Calculated properties

Crystal  Space group  Case  Method  Remark  Result
the gas-phase reaction TaF5(AsH3) → TaF5 + AsH3  -  -  a collision-limit estimate on r2SCAN-D4//PBE0-D3(BJ)  not checked against measurements; at the collision or kT/h limit  log10 of the upper limit to the high-pressure-limit rate constant (s⁻¹) at 300 °C 13.1
the intermediate in the aqueous oxidation of the Si-H bond of SiH(SiH3)2-H (a cluster model of silicon) by HO2⁻  -  6 further explicit waters, etchant at 1 mol/L, multistep oxidation; at this point: adduct  B3LYP-D4/C-PCM  -  r(Si–H_leaving) 1.500 Å; new Si–O bond length 1.964 Å; angle between the newly formed bond and the leaving-group bond 81 deg
abstraction reaction Si(OCH3)4 + F → Si(OCH2)(OCH3)3 + HF in the gas phase  -  -  r2SCAN-D4 on a saddle from the learned potential OrbMol-v2  not checked against measurements; DFT didn't confirm this saddle  relative electronic energy of the doublet TS (separated reactants = 0) -23.9 kJ mol⁻¹
bixbyite In2O3  Ia-3  Hg on In's site, charge 0, spin 1/2, on the In site with 6 O at a mean 2.19 Å, about C2 symmetry, nucleus: In with 6 O at 2.12 to 2.23 Å, 2.23 Å from the atom with the most spin, mean of 2 alike  hybrid DFT (HSE06)  -  ¹¹⁵In nuclear quadrupole coupling constant 119 MHz; nuclear quadrupole coupling asymmetry η 0.80; ∫(ρ↑ − ρ↓) dV over the atom's Voronoi cell -0.003 electrons; spin-up minus spin-down s occupation in the atom's PAW sphere -0.002 electrons; p-orbital spin population in the atom's PAW sphere -0.002 electrons
aqueous conversion of [Mn(C3H2O4)2(H2O)2]²⁻ (octahedral, sextet, ligand bound by 4 carboxyl O) to [Mn(C3H2O4)2(H2O)]²⁻ (trigonal bipyramidal, sextet, ligand bound by 4 carboxyl O)  -  balanced by liquid water; ligand, in any protonation state: malonate  ωB97M-V/SMD//B3LYP-D4 with no outer waters  not checked against measurements  ΔG⦵ at 25 °C 5.6 kJ mol⁻¹
bare ZrO2(-111) (monoclinic)  -  reaction TiCl4 → TiCl3* + Cl* (dissociative adsorption), 1.33 nm² supercell  r2SCAN+rVV10  -  change in the cell's outward dipole with the products adsorbed, from the surface before the step -0.53 e Å
amorphous 1:2:1 indium-gallium-zinc oxide  -  O atom (bonded to 1 In, 1 Ga and 1 Zn at 1.81 to 2.12 Å), no defects, quench #5  r2SCAN with semicore states  such values missed their lab check; a learned potential made the glass  ¹⁷O quadrupolar coupling constant C_Q 3.98 MHz
clean Al(111) surface  -  surface Al atom (bonded to H and 6 Al; 0.3 Å above the adsorbate-free surface's top heavy atom) beside the adsorbed product of the step H2 → H* + H* (H2 dissociates at a bond to H), at a coverage of 0.91/nm²  r2SCAN+rVV10  the product may have lower forms  d(Al–H) 1.61 Å; min. Al-Al bond distance 2.81 Å; largest bond length d(Al–Al) 2.99 Å
Cl_Se-substituted γ-InSe (R3m) at an Cl fraction of 3.12% on the Se site, 5.3×10²⁰ cm⁻³  -  bulk layered crystal, ordered array of neutral dopants, site bonded to 3 In in the upper half of its layer (along z), undoped r2SCAN+rVV10 lattice, no SOC  r2SCAN on r2SCAN+rVV10 geometries  not checked against measurements; the sampled k-points may miss some valleys  ε_F − ε_c for the undoped host with a jellium background at matched electron concentration 0.770 eV
B-Nb2O5  C2/c  Au on Nb's site  r2SCAN with HSE06 band edges  a further charge may be stable  most positive stable charge 4 e; lowest value of q among the stable charge states -4 e
Al(CH3)2–Cl bond-breaking step Al(CH3)2Cl* → Al(CH3)2* + Cl* on Al-terminated Al3Ti(110) with 3.6 CH3CH(CH3)O nm⁻² preadsorbed  -  surface cell area 1.4 nm²  rev-vdW-DF2  the saddle has no imaginary mode on a rigid slab; the layer rearranges into a higher form than its reference, and a lower one may exist  TS Al···Cl distance (bond cleavage) 2.48 Å; net adsorbate charge at the transition state from Bader analysis -0.06 e; ZPE correction to the forward barrier 0.01 eV
an extra He atom in amorphous Ru50Ta50  -  in one cell, at the highest saddle of the easiest endless path, with nearby atoms Ta 1.97, Ta 2.08, Ta 2.09, Ta 2.52 Å away, without zero-point energy  RPBE on rescaled r2SCAN geometries  not checked against measurements; for H in metallic glasses such barriers are mostly above the measured ones; a learned potential made the glass  activation energy for permeation per atom, referenced to gaseous He 4.21 eV
rhombohedral lithium metaniobate  No. 161  Cr(i) defect  DFT (r2SCAN)  a lower state may be missing; the guest may have taken a host atom's site; this charge state isn't settled  μ_Cr in the PAW sphere at defect charge state q = +5 1.07 μB; μ_Cr in the PAW sphere at defect charge state q = +4 1.87 μB
Rh(acac)(cod) adsorbed on Rh(211) precovered with 11.2 H per nm²  -  1.78 nm² cell, acac: acetylacetonate, cod: 1,5-cyclooctadiene  rev-vdW-DF2  -  Bader net charge Q_ads -0.36 e; change in work function due to adsorption -1.31 eV; highest harmonic wavenumber of the adsorbate 3072 cm⁻¹
Sn–O bond-breaking reaction between HF2⁻ and Sn(OH)3-OSi(OH)3 (tin silicate in the cluster approximation) under aqueous conditions  -  plus 3 explicit H2O, etchant conc. 1 M, route beginning with attachment of the incoming group to the metal  ωB97M-V/SMD//B3LYP-D4  this method missed its lab check; the change with temperature is unreliable; the metal has fewer neighbors than in many solids, so may react far more easily than its film; the metal may hold too few waters; ωB97M-V's barriers on metals are below measured ones; forms with a further bridge, which can be much lower, were left out  effective activation Gibbs energy at 80 °C (maximum rise above the lowest preceding minimum, reactants included) 45.4 kJ mol⁻¹; base-10 logarithm of the per-bond Eyring rate in s⁻¹ at 80 °C and an etchant concentration of 1 mol L⁻¹ 6.2
HfZrO4  Pc  La on Zr's site next to W on Hf's site, polar orthorhombic phase, Hf and Zr in alternate (001) planes, charge 0, spin 1/2, about C1 symmetry, nucleus: Zr with 7 O at 2.03 to 2.26 Å, 3.46 Å from the atom with the most spin  PBEsol on HSE06 geometries  -  ∫(ρ↑ − ρ↓) dV over the atom's Voronoi cell 0.007 electrons